Task: estimate the OFR2 result for NiCoZrSi2 in I-4m2, no. 119 (uniaxial strain ∥ [001]: +2%).
Answer: magnetization M 0.17 μB/atom

Q: What does HSE06 give for Heusler GaCo2Ta (under biaxial strain of -3.6% in the (001) plane)?
A: The magnetization M is 0.50 μB/atom.

Task: estimate the BEEF-vdW result for CrVSe4 in P2/m, no. 10.
Answer: magnetization M 0.53 μB/atom

Q: What does SCAN give for AlCo in P6/mmm, no. 191?
A: The magnetization M is 0.64 μB/atom.

Q: What does LDA give for NiFe7 in Im-3m, no. 229?
A: The magnetization M is 1.91 μB/atom.

Q: What does PBEsol give for YIrCoO6 in P312 (remark: not the ground state)?
A: The magnetization M is 0.31 μB/atom.

Task: estimate the TM result for CoZn2MnSe4 in P-42m, no. 111 (uniaxial strain ∥ [001]: -0.75%).
Answer: magnetization M 1.00 μB/atom

Task: estimate the PBEsol+SOC result for ZnNiFe2N in P4/mmm, no. 123.
Answer: magnetization M 0.84 μB/atom